First-principles data

Q: What does r2SCAN+rVV10 give for C12H20O4 (P21)?
A: The b-axis hole mass m_h,b is 1.4 m_0, the m_h* along a is 1.8 m_0 and the hole effective mass perpendicular to the ab plane is 40 m_0.